Simulation summary

r2SCAN+rVV10 run on SnSe3 [P2_1/m, No. 11], (10-3) face finished: surface energy = 0.27 J/m²
r2SCAN+rVV10 run on ikunolite (Bi4S3) finished: density = 7.76 g/cm³, energy above competing phases = 42 meV/atom, cohesive energy = 3.06 eV/atom, states at Fermi level = 0.12 per eV per atom; vs experiment: density 7.97 g/cm³ (ikunolite, natural mineral, about 8% of S replaced by Se, X-ray cell)
r2SCAN run on Tl24Hg7SnBr40 [I-4m2, No. 119], (103) face (remark: perhaps lowered by a distortion) finished: surface energy = 0.12 J/m²
r2SCAN run on Hf3Ir [I-42m, No. 121] finished: bulk modulus = 142 GPa
HSE06 run on GeAs4Te7 [P-3m1, No. 164] finished: calculated least direct gap = 0.61 eV, calculated band gap with spin-orbit coupling = 0.27 eV
r2SCAN+rVV10 run on Bi6WO12 [R-3] finished: density = 9.37 g/cm³, energy above competing phases = 15 meV/atom, cohesive energy = 4.61 eV/atom
r2SCAN+rVV10 run on hcp Gd [P63/mmc] finished: largest atomic moment = 7.58 μB, magnetisation = 2.78 T, size of the spin polarisation at Fermi level = 20 %, lead of parallel spins over the best other order = 7 meV per magnetic atom; vs experiment: ordered moment 6.44 μB (single crystal, for Gd, local 4f moment by spin density integration, below saturation at unstated measurement temperature, excludes conduction electron polarization, polarized neutron diffraction), saturation magnetisation 2.66 T (hcp, 0 K)
the study of doping limits (r2SCAN+rVV10, against HSE06's band edges) run on BaCdGeTe4 [Ama2, No. 40] finished: n-type doping limit below the conduction-band bottom = -0.24 eV
G₀W₀@r2SCAN run on Be2TeSe [I-42d] finished: calculated band gap by G0W0 = 3.58 eV
r2SCAN run on AgInS2 [Pna21], (110) surface finished: surface energy = 0.43 J/m²
r2SCAN+rVV10 run on Pt, V_Pt[0], Pt-rich finished: formation energy = 0.74 eV; vs experiment: Pt (fcc, Fm-3m): vacancy formation energy 1.49 eV (monovacancy, from mono- and divacancy analysis of self-diffusion)
r2SCAN run on Na4CdP2 [R-3m] finished: magnetic moment = 0.00 μB per atom
r2SCAN run on Cs2MoS4 [Pnma, No. 62] finished: calculated band gap = 2.01 eV
r2SCAN run on Zr2As3Se [P4mm] finished: magnetic moment = 0.00 μB per atom
the study of a defect (r2SCAN, along one configuration coordinate) run on AgCuHgSiSe4 [I-4, No. 82], Bi_Si finished: width of the defect's emission band at half its height, at 300 K = 0.19 eV
r2SCAN+rVV10 run on Pb5S2Br6 [C2/m, No. 12], (201) face finished: surface energy = 0.21 J/m²
PBE0 run on Zn16TcSi15O48 [P1, No. 1] finished: calculated band gap = 3.87 eV
G₀W₀@r2SCAN run on K2(NO2)(NO3) [P1, No. 1], gap: G0W0 finished: calculated least direct gap by G0W0, before the exciton = 7.14 eV
HSE06 run on BaCa7Ge16O40 [C2] finished: magnetic moment = 0.00 μB per atom
r2SCAN+rVV10 run on Hf2GaSb3 [P-4m2, No. 115], (001) face finished: work function = 4.86 eV
r2SCAN run on Cu3Sn [P6_3/mmc, No. 194], (0001) face (remark: on (0001), next to Cu and Sn) finished: energy of H2's fragments side by side in r2SCAN = 0.70 eV
HSE06 run on ZnAl2GeN4 [I-42m] finished: calculated least direct gap = 4.20 eV
r2SCAN run on half-Heusler LiZnP, (110) face finished: ionization energy = 4.17 eV
r2SCAN run on RbZnP [P6_3/mmc, No. 194], (0001) face (remark: may be polar) finished: surface energy = 0.87 J/m²